Calculated properties

* RbTiBr3 (P-1): r2SCAN+U+rVV10 ΔHf -1.71 eV atom⁻¹
* SnB2O3F2 (P31m): DFT (r2SCAN) (remark: signs depend on the cell's orientation) Pockels tensor component r33 4.90 pm/V, Pockels tensor component r51 2.31 pm/V, Pockels tensor component r13 1.93 pm/V, Pockels tensor component r11 0.30 pm/V
* Sr2Ca2BiSbO (I4mm), p-type transport: HSE06+SOC thermoelectric power (TEP) at 600 K with doping of 1e+18 per cubic centimetre 487 μV K⁻¹, thermoelectric power (TEP) at 600 K with doping of 1e+19 per cubic centimetre 293 μV K⁻¹, thermoelectric power (TEP) at 600 K with doping of 1e+20 per cubic centimetre 126 μV K⁻¹
* Cu3TaTe4 (P-43m), at 300 K: r2SCAN+rVV10 cubic anharmonic force as a percentage of the harmonic force at classical thermal displacements 19, four-phonon scattering as a percentage of all scattering of heat-carrying phonons 8, 100 × κC/(κP + κC) 1
* Zn3InGaO6 (R3m): DFT (r2SCAN) stiffness matrix element C11 244 GPa, stiffness matrix element C12 141 GPa, stiffness matrix element C13 119 GPa, stiffness matrix element C33 265 GPa, stiffness matrix element C44 49.3 GPa, stiffness matrix element C14 -4.8 GPa
* Hf2ZrNi4Bi2Sb2 (I-42m), calculated at 600 K: DFT (r2SCAN) intragranular κ_lat along the a axis (grain size 100 nm) 2.4 W/mK, lattice thermal conductivity along the b axis within a single 100 nm grain 2.4 W/mK, c-axis lattice thermal conductivity of a single 100 nm grain 2.4 W/mK
* Ba5Y8Mn4O21 (I4/m), calculated at 600 K: r2SCAN+U a-axis lattice thermal conductivity 1.6 W/mK, b-axis lattice thermal conductivity 1.6 W/mK, κL,c 2.0 W/mK
* CsEuSiS4 (P2_12_12_1): r2SCAN+rVV10 vib. free energy (50 K) 38 meV atom⁻¹, vib. free energy (100 K) 33 meV atom⁻¹, vib. free energy (200 K) 13 meV atom⁻¹, vib. free energy (298 K) -18 meV atom⁻¹, vib. free energy (600 K) -151 meV atom⁻¹, vib. free energy (1000 K) -386 meV atom⁻¹
* FeVAsO6 (P4_2nm), calculated at 600 K: r2SCAN+U lattice component of thermal conductivity (κl) 6.4 W/mK, lattice contribution to thermal conductivity in the isotopically pure limit 6.4 W/mK, lattice thermal conductivity at a grain size of 100 nm 5.1 W/mK, thermal diffusivity due to phonons 1.7 mm²/s, constant-volume volumetric heat capacity ρc_v 3.86 MJ/(m³ K), heat-capacity-weighted anharmonic phonon linewidth as a percentage of frequency 3.8
* AgBiO2 (P2_1/m), calculated at 300 K: r2SCAN+rVV10 intragranular κ_lat along the a axis (grain size 100 nm) 3.5 W/mK, lattice thermal conductivity along the b axis within a single 100 nm grain 4.3 W/mK, c-axis lattice thermal conductivity of a single 100 nm grain 2.3 W/mK
* MgGaAlS4 (I-4), n-type carriers: HSE06+SOC thermoelectric power (TEP) at 300 K with doping of 1e+18 per cubic centimetre -344 μV K⁻¹, thermoelectric power (TEP) at 300 K with doping of 1e+19 per cubic centimetre -161 μV K⁻¹, thermoelectric power (TEP) at 300 K with doping of 1e+20 per cubic centimetre -49 μV K⁻¹, thermoelectric power (TEP) at 300 K with doping of 1e+21 per cubic centimetre -50 μV K⁻¹
* Ca3B2S6 (C2/c), electrons: r2SCAN+SOC thermoelectric power (TEP) at 600 K with doping of 1e+18 per cubic centimetre -717 μV K⁻¹, thermoelectric power (TEP) at 600 K with doping of 1e+19 per cubic centimetre -519 μV K⁻¹, thermoelectric power (TEP) at 600 K with doping of 1e+20 per cubic centimetre -322 μV K⁻¹, thermoelectric power (TEP) at 600 K with doping of 1e+21 per cubic centimetre -134 μV K⁻¹
* Zn(O2)F2 (P2/c): r2SCAN+rVV10 highest lattice vibrational frequency 1615 cm⁻¹, phonon band center 294 cm⁻¹, Debye characteristic temperature from the first moment of the phonon spectrum 564 K, width of the widest forbidden frequency range between phonon bands 1131 cm⁻¹, ZPVE 54.7 meV atom⁻¹, mass-specific isochoric heat capacity at 298 K 0.778 kJ/(kg K)
* Er2S3 (Pnma), at 600 K: DFT (r2SCAN) frequency at 50% cumulative lattice thermal conductivity 51 cm⁻¹, frequency at 90% cumulative lattice thermal conductivity 119 cm⁻¹
* CaCu3Ge4O12 (Im-3): DFT (r2SCAN) net magnetization 0.15 μB/atom
* ordered YAs0.8P0.2 (I4/m): DFT (r2SCAN) free-carrier plasma frequency 1.7 eV, rms Fermi velocity 0.61 ×10⁶ m/s, Allen–Dynes logarithmically averaged phonon energy 21 meV, α²F(ω)/ω-weighted RMS phonon energy 24 meV, product λ⟨ω²⟩ of electron-phonon coupling strength and mean-square phonon energy 54 meV², λ-weighted median phonon energy 23 meV
* In3O3N (R-3m), calculated at 600 K: DFT (r2SCAN) cubic anharmonic force as a percentage of the harmonic force at classical thermal displacements 25, four-phonon scattering as a percentage of all scattering of heat-carrying phonons 11, 100 × κC/(κP + κC) 5
* Fe6Ga (R-3m): DFT (PBEsol) minority-spin electron-phonon coupling constant λ 0.48, electron–phonon transport coupling constant λtr for minority-spin carriers 0.48
* GaMoO4 (I4_1md): r2SCAN+U and HSE06 (remark: signs depend on the cell's orientation) e15 component of the piezoelectric stress tensor 0.07 C m⁻², e31 component of the piezoelectric stress tensor -0.54 C m⁻², e33 component of the piezoelectric stress tensor -2.25 C m⁻²
* Ba3Mg2Cu2Sb4 (P-3m1): r2SCAN+rVV10 (remark: without LO-TO splitting) maximum zone-center phonon frequency (no LO-TO splitting) 258 cm⁻¹
* KRhF6 (R-3): DFT (r2SCAN) (remark: without LO-TO splitting) maximum zone-center phonon frequency (no LO-TO splitting) 640 cm⁻¹
* ordered Hg0.5Cd0.5S (P-4m2): r2SCAN+rVV10 average second-order on-site IFC of Hg atoms 69 N/m, average second-order on-site IFC of Cd atoms 96 N/m, average second-order on-site IFC of S atoms 122 N/m
* CaPd2Si2 (I4/mmm): DFT (r2SCAN) one-dimensional rms displacement of Ca atoms at 298 K 0.088 angstrom, one-dimensional rms displacement of Pd atoms at 298 K 0.082 angstrom, one-dimensional rms displacement of Si atoms at 298 K 0.081 angstrom
* Sn2GeF6 (P-1): DFT (r2SCAN) (remark: without LO-TO splitting) maximum zone-center phonon frequency (no LO-TO splitting) 509 cm⁻¹